DFT results

A neutral iridium self-interstitial (Ir_i) in monoclinic Y4Ir4Ga (space group C2/m, no. 12) (27-atom cell, from the pure elements) was studied in DFT (PBEsol), where its E_f equals 1.34 eV. A neutral missing nitrogen atom (VN) (site 1 of 3) in triclinic Zr7C2N5 (space group P-1, no. 2) (28-atom cell, from the pure elements) was studied in PET-OMat-S (machine-learned potential), where its E_f equals 3.23 eV. Within optB88-vdW, substitutional oxygen on the aluminum site (OAl) in orthorhombic RuAl2 (space group Fddd, no. 70) (1 in 16) (remark: doubtful: it includes the strain energy of another functional's geometry) is found to have a substitution energy of 1.03 eV. a (010)-oriented orthorhombic SrPd2Bi surface (space group Pna21, no. 33) (9.7 Å film) was studied in WC, where its electronic DOS in a window of about ±0.2 eV centered on the Fermi energy equals 0.520 states/eV per atom. Within HSE06 hybrid DFT, monoclinic RbAg3Se2 (space group C2/m, no. 12) is found to have a computed largest energy gap near the Fermi level of 0.823 eV and a computed gap between the highest occupied and lowest unoccupied levels of 0.823 eV. orthorhombic NiAu6Cu5 (space group Immm, no. 71) was studied in EAM (force field) (remark: without LO-TO splitting), where its highest optical phonon frequency at Γ equals 199 1/cm. Within r2SCAN+rVV10, a neutral Se vacancy (next to 2 Cr and 1 Se) in CrAuSe4 (space group P2/m) (24-atom cell, from the pure elements) (remark: doubtful: it includes the strain energy of another functional's geometry) is found to have an E_f of 1.54 eV. Within DFT-LDA, a 2D form of monoclinic Ta2ReS5Se (space group Cm, no. 8) (2 layers) (remark: doubtful) is found to have a WF of 6.12 eV. Within DFT (PBEsol), tetragonal Ni8Te (space group I4/mmm, no. 139) is found to have a computed band gap Eg of 0.00 eV. Sb substituting for Sn (site 2 of 2) in SnGe5 (space group P1) (1 in 6) was studied in r2SCAN meta-GGA, where its substitution energy equals 0.63 eV. Substitutional silicon on the gallium site (SiGa) (site 1 of 5) in trigonal ordered Ga0.625Al0.375P0.375As0.625 (space group P3m1, no. 156) (1 in 15) was studied in HSE06 hybrid DFT (remark: doubtful: it includes the strain energy of another functional's geometry), where its substitution energy equals 1.81 eV. Substitutional germanium on the gallium site (GeGa) in hexagonal Zr6FeGa2 (space group P-62m, no. 189) (1 in 6) was studied in r2SCAN meta-GGA, where its unit-cell edge length a equals 7.817 Å, its cell length c equals 3.358 Å, its average nearest-neighbor distance at the 11-coordinate dopant site equals 3.019 Å and its volume change per atom equals -0.173 %.